Computed values

PW6B95-D3(BJ)//ωB97X-D3(BJ) gives the gas-phase reaction Mo(CO)5 + C6H5OH → MoH(OC6H5)(CO)5 (second reactant: a molecular model of a phenolic hydroxyl; surface modeled: an oxidised carbon mask, or a resist) (remark: not checked against measurements) a ΔH‡(298 K) relative to separated reactants on the singlet surface of 92.9 kJ mol⁻¹.

CCSD(T)//PBE0-D3(BJ) gives the gas-phase reaction BBr3 + NH3 → BBr2(NH2) + HBr (remark: not checked against measurements; the barrier from the reactants' complex may be much higher) a ΔH^‡ at 298 K for one step, referenced to isolated reactants of 5.8 kJ mol⁻¹.

PBE0-D3(BJ) predicts that the gas-phase reaction GaMe2(OiPr) + H2O → GaMe2(OH) + iPrOH (remark: not checked against measurements; the saddle lies below the separated products; the reactants first form a complex; the barrier from the reactants' complex may be much higher) has a ΔH^‡ at 298 K for one step, referenced to isolated reactants of -43.1 kJ mol⁻¹ and an entropy of activation at 298 K and 1 bar (elementary step, from separated reactants) of -164 J/(mol K).

r2SCAN-D4//ωB97M-V gives the gas-phase reaction Sc(NMe2)3 + H2O → Sc(NMe2)2(OH) + HNMe2 (remark: not checked against measurements; the saddle lies below the separated products; the reactants first form a complex; the barrier from the reactants' complex may be much higher) a ΔH^‡ at 298 K for one step, referenced to isolated reactants of -92.3 kJ mol⁻¹.

r2SCAN-D4//PBE0-D3(BJ) gives the gas-phase reaction MgCp2 + H2O → MgCp(OH) + CpH (remark: not checked against measurements; the saddle lies below the separated products; the barrier from the reactants' complex may be much higher) a ΔH^‡ at 298 K for one step, referenced to isolated reactants of 9.0 kJ mol⁻¹.

PW6B95-D3(BJ)//ωB97X-D3(BJ) predicts that the gas-phase ligand exchange between Hf(N(CH3)2)4 and SiH4 yielding Hf(N(CH3)2)3(SiH3) and HN(CH3)2 (remark: not checked against measurements) has a ΔH‡(298 K) relative to separated reactants on the singlet surface of 101.1 kJ mol⁻¹.

PBE0-D3(BJ)//ωB97X-D3(BJ) gives the gas-phase oxidative addition Mo(CO)5 + CH4 → MoH(CH3)(CO)5 (remark: the same calculation in ωB97M-V missed its lab check on activation energies) a ΔH‡(298 K) relative to separated reactants on the singlet surface of 106.2 kJ mol⁻¹.

ωB97M-V//ωB97X-D3(BJ) predicts that the homogeneous gas reaction WOF4 + H → WOF3 + HF (abstraction by H) (remark: this method missed its lab check on activation energies; strong spin-orbit coupling is left out) has an enthalpy of the doublet transition state relative to the separated reactants at 298 K of 76.7 kJ mol⁻¹.